First-principles data

Task: estimate the PBE0-D3(BJ)/SMD//B3LYP-D4 result for the Si(NH2)2(OH)-NHSiH3 + HF reaction in water (Si–N bond breaking, silicon nitride cluster model) (2 added explicit waters, c(etchant) = 1 mol/L, along the associative path) (remark: this method missed its lab check).
Answer: free energy ΔG of the fourth reaction intermediate referenced to infinitely separated reactants (adduct, 25 °C) -56.1 kJ/mol, Gibbs free energy of the fifth intermediate (adduct) relative to the separated reactants at 25 °C -13.7 kJ/mol, free energy of the sixth TS referenced to infinitely separated reactants (H transfer) at 25 °C -14.5 kJ/mol, ΔG(INT6) vs. separated reactants (adduct, 25 °C) -19.2 kJ/mol, relative Gibbs energy of transition state 7 (separated reactants = 0), Si–N bond cleavage, 25 °C -11.3 kJ/mol and Gibbs free energy of the product complex relative to the separated reactants at 25 °C -70.8 kJ/mol